* Na2OTe in P31m, No. 157: DFT (PBE) atomic volume 24.1 A^3/atom
* Al2BaHfO6 in P4/mmm, No. 123: DFT (PBEsol) hole effective mass (harmonic mean over directions) 2.137 mₑ
* Co2Ni2Pt in R-3m, No. 166, ε_biax = +1.6% in the (0001) plane, all other strains zero: EAM (force field) E_strained − E_unstrained 7.411 meV atom⁻¹, average in-plane normal stress (+ tensile, − compressive) 5.968 GPa
* Cl2F4K2Re in P4/mmm, No. 123: DFT (PBE) atomic volume 22.4 A^3/atom